r²SCAN+D3(BJ) run on gallium aluminum telluride Ga2AlTe3 in C2/m, monoclinic, +2.4% uniaxial deformation along [010] finished: lowest ω_opt(Γ) (< 0 if imaginary) = 41.77 cm-1
r²SCAN+D3(BJ) run on Sn2ZrSe4Te2 in P3m1, trigonal, (0001) biaxial strain, ε = +1.5% finished: mean atomic volume = 28.4 A^3/atom